DFT results

Ca<sub>4</sub>SbAsO (I4mm), CB electrons
functional: r2SCAN + SOC
thermopower at 600 K for a doping level of 1e+18 cm⁻³: -455 μV K⁻¹
thermopower at 600 K for a doping level of 1e+19 cm⁻³: -262 μV K⁻¹
thermopower at 600 K for a doping level of 1e+20 cm⁻³: -105 μV K⁻¹

Rb<sub>2</sub>Bi<sub>2</sub>(SeO<sub>3</sub>)<sub>3</sub>F<sub>2</sub> (Cm), holes in the valence band
functional: HSE06 + SOC
thermopower at 600 K for a doping level of 1e+18 cm⁻³: 711 μV K⁻¹
thermopower at 600 K for a doping level of 1e+19 cm⁻³: 513 μV K⁻¹
thermopower at 600 K for a doping level of 1e+20 cm⁻³: 314 μV K⁻¹
thermopower at 600 K for a doping level of 1e+21 cm⁻³: 116 μV K⁻¹

Ge<sub>4</sub>Se<sub>3</sub>S (Pmn2<sub>1</sub>), holes in the valence band
functional: r2SCAN + SOC
remark: The undoped crystal's own electrons and holes change the coefficient by 10 μV/K or more up to 10¹⁸ per cm³ at 900 K, and the second set's often at heavier doping and lower temperature too. Those values hang on the gap, and on giving electrons and holes the same relaxation time. r2SCAN usually makes a gap too narrow. HSE06 gives these bands a gap of 1.11 eV
thermopower at 600 K for a doping level of 1e+18 cm⁻³: 635 μV K⁻¹
thermopower at 600 K for a doping level of 1e+19 cm⁻³: 437 μV K⁻¹
thermopower at 600 K for a doping level of 1e+20 cm⁻³: 245 μV K⁻¹
thermopower at 600 K for a doping level of 1e+21 cm⁻³: 101 μV K⁻¹

Sr<sub>2</sub>SnTe<sub>3</sub> (Immm), CB electrons
functional: r2SCAN + SOC
thermopower at 600 K for a doping level of 1e+18 cm⁻³: -572 μV K⁻¹
thermopower at 600 K for a doping level of 1e+19 cm⁻³: -375 μV K⁻¹
thermopower at 600 K for a doping level of 1e+20 cm⁻³: -184 μV K⁻¹
thermopower at 600 K for a doping level of 1e+21 cm⁻³: -43 μV K⁻¹

SrSnTa<sub>2</sub>O<sub>7</sub> (I-4m2), holes in the valence band
functional: HSE06 + SOC
thermopower at 600 K for a doping level of 1e+18 cm⁻³: 600 μV K⁻¹
thermopower at 600 K for a doping level of 1e+19 cm⁻³: 401 μV K⁻¹
thermopower at 600 K for a doping level of 1e+20 cm⁻³: 204 μV K⁻¹
thermopower at 600 K for a doping level of 1e+21 cm⁻³: 40 μV K⁻¹

melilite-type Ba<sub>2</sub>ZnGe<sub>2</sub>O<sub>7</sub>, CB electrons
functional: r2SCAN + SOC
thermopower at 600 K for a doping level of 1e+18 cm⁻³: -464 μV K⁻¹
thermopower at 600 K for a doping level of 1e+19 cm⁻³: -270 μV K⁻¹
thermopower at 600 K for a doping level of 1e+20 cm⁻³: -105 μV K⁻¹

InGeSe (R-3m), holes in the valence band
functional: r2SCAN + SOC
remark: The undoped crystal's own electrons and holes change the coefficient by 10 μV/K or more up to 10¹⁸ per cm³ at 600 K and up to 10¹⁹ at 900 K, and the second set's often at heavier doping and lower temperature too. Those values hang on the gap, and on giving electrons and holes the same relaxation time. r2SCAN usually makes a gap too narrow. HSE06 gives these bands a gap of 0.72 eV
thermopower at 600 K for a doping level of 1e+18 cm⁻³: 438 μV K⁻¹
thermopower at 600 K for a doping level of 1e+19 cm⁻³: 283 μV K⁻¹
thermopower at 600 K for a doping level of 1e+20 cm⁻³: 118 μV K⁻¹

thulium formate (R3m), CB electrons
functional: r2SCAN + SOC
thermopower at 600 K for a doping level of 1e+18 cm⁻³: -678 μV K⁻¹
thermopower at 600 K for a doping level of 1e+19 cm⁻³: -480 μV K⁻¹
thermopower at 600 K for a doping level of 1e+20 cm⁻³: -285 μV K⁻¹
thermopower at 600 K for a doping level of 1e+21 cm⁻³: -116 μV K⁻¹

AgBiMo<sub>2</sub>O<sub>8</sub> (I-4m2), holes in the valence band
functional: r2SCAN + SOC
thermopower at 600 K for a doping level of 1e+18 cm⁻³: 748 μV K⁻¹
thermopower at 600 K for a doping level of 1e+19 cm⁻³: 549 μV K⁻¹
thermopower at 600 K for a doping level of 1e+20 cm⁻³: 351 μV K⁻¹
thermopower at 600 K for a doping level of 1e+21 cm⁻³: 152 μV K⁻¹

KC<sub>3</sub>O<sub>4</sub>N<sub>3</sub> (C2/m), holes in the valence band
functional: r2SCAN + SOC
remark: The undoped crystal's own electrons and holes change the coefficient by 10 μV/K or more up to 10¹⁸ per cm³ at 900 K, and the second set's often at heavier doping and lower temperature too. Those values hang on the gap, and on giving electrons and holes the same relaxation time. r2SCAN usually makes a gap too narrow. HSE06 gives these bands a gap of 1.61 eV
thermopower at 600 K for a doping level of 1e+18 cm⁻³: 619 μV K⁻¹
thermopower at 600 K for a doping level of 1e+19 cm⁻³: 421 μV K⁻¹
thermopower at 600 K for a doping level of 1e+20 cm⁻³: 230 μV K⁻¹
thermopower at 600 K for a doping level of 1e+21 cm⁻³: 77 μV K⁻¹

Ca3Ir(CN)3 (P63/m), electrons
functional: HSE06 + SOC
thermopower at 600 K for a doping level of 1e+18 cm⁻³: -548 μV K⁻¹
thermopower at 600 K for a doping level of 1e+19 cm⁻³: -352 μV K⁻¹
thermopower at 600 K for a doping level of 1e+20 cm⁻³: -168 μV K⁻¹
thermopower at 600 K for a doping level of 1e+21 cm⁻³: -48 μV K⁻¹

Ba<sub>3</sub>Ge<sub>6</sub>O<sub>12</sub>N<sub>2</sub> (P-3), holes in the valence band
functional: HSE06 + SOC
thermopower at 600 K for a doping level of 1e+18 cm⁻³: 774 μV K⁻¹
thermopower at 600 K for a doping level of 1e+19 cm⁻³: 575 μV K⁻¹
thermopower at 600 K for a doping level of 1e+20 cm⁻³: 377 μV K⁻¹
thermopower at 600 K for a doping level of 1e+21 cm⁻³: 180 μV K⁻¹